Computed values

## a-InGaZnO4 model prepared by cooling at 3 K/ps, O atom (of a hydroxyl; neighbours Zn at 2.02 Å (which has 4 O), In at 2.17 Å (5 O), In at 2.32 Å (5 O); H at 0.990 Å; 0.99 Å from the defect) at interstitial H (charge -1; as a hydroxyl; nearest metals In at 2.5 Å, Zn at 2.6 Å, In at 2.6 Å, Ga at 2.8 Å and Zn at 2.8 Å)
r2SCAN results
remark: such values missed their lab check; a learned potential made the glass; it may ionize in a larger cell; metals trap two of the electrons, and in HSE06 such forms are almost never as stable as charge +1
C_Q(¹⁷O): -4.68 MHz
ηQ: 0.27